First-principles data

With transition-state theory on rev-vdW-DF2//r²SCAN+rVV10 (no better than guessing on published processes), we obtain for the initial uptake of triethylaluminium after the inhibitor (dimethylamino)trimethylsilane (100 Pa; a layer with a one-molecule gap in each cell wherever it stays) on bare Cu(111) versus amorphous SiO2 with 4.1 OH per nm² (precursor at 10 Pa) (remark: this method missed its lab check on sticking probabilities; first steps on ideal surfaces, not a film's selectivity; one patch of a glass that a learned potential made; the limits are for a further step that takes 1 s or no time; the slab has a lower form; this approach missed its lab check on selectivity; uptake on Cu(111) may be too high; uptake on SiO2 may be too high) a log10 uptake-rate ratio, Cu(111) over SiO₂, at 150 °C (lower bound) of 1.1, a log10 uptake-rate ratio, Cu(111) over SiO₂, at 250 °C (lower bound) of 1.1, an upper bound on log10 of the uptake-rate ratio, Cu(111) to SiO₂, at 150 °C of 4.0 and an upper bound on log10 of the uptake-rate ratio, Cu(111) to SiO₂, at 250 °C of 4.5.